First-principles data

MnAsF₂ (P2₁/m, #11)
functional: r2SCAN+U+rVV10
density-of-states mass m$_d$* for holes: 2.9 m_e
effective DOS N$_v$ (T = 300 K): 1.3e+20 cm^-3
energy offset ΔE to the next same-spin valence band: 0.00 eV

Zn2OsCl8 (P-1)
functional: r2SCAN+rVV10
density-of-states mass m$_d$* for holes: 5.8 m_e
effective DOS N$_v$ (T = 300 K): 3.5e+20 cm^-3
energy offset ΔE to the next same-spin valence band: 0.33 eV